Computed values

B2GP-PLYP-D3(BJ)//ωB97X-D3(BJ) run on gaseous HOI, name: hypoiodous acid (remark: not checked against measurements) finished: vertical ionization potential = 9.68 eV, adiabatic IE = 9.63 eV, EA (vertical) = 0.57 eV, adiabatic electron affinity (AEA) = 1.54 eV, anion vertical detachment energy = 3.01 eV
ωB97M-V//ωB97X-D3(BJ) run on gaseous Ti(SH), name: (sulfanyl)titanium (remark: not checked against measurements; not a one-electron transition, so may not be a spectrum's first strong band) finished: vertical ionization potential = 6.63 eV
B2GP-PLYP-D3(BJ)//ωB97X-D3(BJ) run on gaseous ZrCp(NH2)3, name: triamido(cyclopentadienyl)zirconium (remark: not checked against measurements) finished: vertical ionization potential = 8.53 eV, adiabatic IE = 7.76 eV
ωB97M-V//ωB97X-D3(BJ) run on gaseous BeO, name: beryllium monoxide (remark: not checked against measurements) finished: vertical ionization potential = 9.96 eV, adiabatic IE = 9.75 eV, EA (vertical) = 2.01 eV, adiabatic electron affinity (AEA) = 2.05 eV, anion vertical detachment energy = 2.08 eV
PBE0-D3(BJ)//ωB97X-D3(BJ) run on gaseous Ru(MeCp), name: (methylcyclopentadienyl)ruthenium finished: vertical ionization potential = 5.60 eV
CCSD(T)//ωB97X-D3(BJ) run on gaseous SiH4, name: silane finished: vertical ionization potential = 12.81 eV
CCSD(T)//ωB97X-D3(BJ) run on gaseous SBr, name: sulfur monobromide (remark: not checked against measurements) finished: vertical ionization potential = 9.43 eV, EA (vertical) = 2.38 eV, adiabatic electron affinity (AEA) = 2.53 eV, anion vertical detachment energy = 2.59 eV
r²SCAN-D4//ωB97X-D3(BJ) run on gaseous SiCl2(py), name: dichloro(pyridine)silicon (remark: not checked against measurements) finished: vertical ionization potential = 7.77 eV, adiabatic IE = 6.90 eV, EA (vertical) = 0.84 eV, adiabatic electron affinity (AEA) = 1.36 eV, anion vertical detachment energy = 1.66 eV
PBE0-D3(BJ)//ωB97X-D3(BJ) run on gaseous SeMeBr, name: bromo(methyl)selenium (remark: not checked against measurements) finished: vertical ionization potential = 8.60 eV, adiabatic IE = 8.52 eV, EA (vertical) = 0.41 eV, adiabatic electron affinity (AEA) = 1.60 eV, anion vertical detachment energy = 2.78 eV
CCSD(T)//ωB97X-D3(BJ) run on gaseous MoH2, name: molybdenum dihydride (remark: not checked against measurements) finished: vertical ionization potential = 8.27 eV, IP_ad (cation rearranges during geometry optimization) = 7.01 eV, EA (vertical) = 0.44 eV, adiabatic electron affinity (AEA) = 1.07 eV, anion vertical detachment energy = 2.19 eV
r²SCAN-D4//ωB97X-D3(BJ) run on gaseous ZrOBr2, name: dibromooxozirconium (remark: not checked against measurements) finished: vertical ionization potential = 10.24 eV, adiabatic IE = 9.90 eV, EA (vertical) = 2.02 eV, adiabatic electron affinity (AEA) = 2.21 eV, anion vertical detachment energy = 2.29 eV
ωB97M-V//ωB97X-D3(BJ) run on gaseous FeH2(CO)2, name: dicarbonyldihydridoiron (remark: not checked against measurements) finished: vertical ionization potential = 8.97 eV, IP_ad (cation rearranges during geometry optimization) = 6.57 eV, EA (vertical) = 1.05 eV
CCSD(T)//ωB97X-D3(BJ) run on gaseous LiBr, name: lithium bromide (remark: not checked against measurements) finished: vertical ionization potential = 9.23 eV, adiabatic IE = 8.98 eV, EA (vertical) = 0.61 eV, adiabatic electron affinity (AEA) = 0.66 eV, anion vertical detachment energy = 0.69 eV
CCSD(T)//ωB97X-D3(BJ) run on gaseous PMe3, name: trimethylphosphine finished: vertical ionization potential = 8.59 eV
CCSD(T)//ωB97X-D3(BJ) run on gaseous Se(NMe2)2, name: bis(dimethylamido)selenium (remark: not checked against measurements) finished: vertical ionization potential = 8.05 eV, adiabatic IE = 7.32 eV
CCSD(T)//ωB97X-D3(BJ) run on gaseous GaCl3(NH3), name: amminetrichlorogallium (remark: not checked against measurements) finished: vertical ionization potential = 11.18 eV, adiabatic IE = 10.37 eV, EA (vertical) = 0.31 eV, adiabatic electron affinity EA_ad (anion fragments into a weakly bound complex) = 0.80 eV, VDE (anion optimizes to a loose complex of fragments) = 3.46 eV
B2GP-PLYP-D3(BJ)//ωB97X-D3(BJ) run on gaseous AlCl2(NHMe), name: dichloro(methylamido)aluminium finished: vertical ionization potential = 9.52 eV
B2GP-PLYP-D3(BJ)//ωB97X-D3(BJ) run on gaseous AlH2, name: aluminium dihydride (remark: not checked against measurements) finished: vertical ionization potential = 7.87 eV, EA (vertical) = 0.60 eV, adiabatic electron affinity (AEA) = 0.93 eV, anion vertical detachment energy = 1.23 eV
B2GP-PLYP-D3(BJ)//ωB97X-D3(BJ) run on gaseous Ru(CNMe), name: (methyl isocyanide)ruthenium (remark: not checked against measurements) finished: vertical ionization potential = 6.49 eV, adiabatic IE = 6.37 eV, EA (vertical) = 0.38 eV
PBE0-D3(BJ)//ωB97X-D3(BJ) run on gaseous ZnMeF, name: fluoro(methyl)zinc finished: vertical ionization potential = 11.30 eV
B2GP-PLYP-D3(BJ)//ωB97X-D3(BJ) run on gaseous Li(Me-amd), name: (N,N'-dimethylacetamidinato)lithium (remark: not checked against measurements) finished: vertical ionization potential = 6.85 eV, adiabatic IE = 6.60 eV
PBE0-D3(BJ)//ωB97X-D3(BJ) run on gaseous RhF6, name: rhodium hexafluoride (remark: not checked against measurements) finished: vertical ionization potential = 14.20 eV, ionization energy (adiabatic, cation in loosely held pieces) = 13.95 eV, EA (vertical) = 6.18 eV, adiabatic electron affinity (AEA) = 6.40 eV, anion vertical detachment energy = 6.59 eV
ωB97M-V//ωB97X-D3(BJ) run on gaseous InCl3(NCMe), name: (acetonitrile)trichloroindium (remark: not checked against measurements) finished: vertical ionization potential = 10.85 eV, adiabatic IE = 9.83 eV, adiabatic electron affinity EA_ad (anion fragments into a weakly bound complex) = 1.99 eV, VDE (anion optimizes to a loose complex of fragments) = 3.98 eV
PBE0-D3(BJ)//ωB97X-D3(BJ) run on gaseous OsI3, name: osmium triiodide (remark: not checked against measurements) finished: vertical ionization potential = 8.08 eV, adiabatic IE = 7.91 eV, adiabatic electron affinity (AEA) = 3.10 eV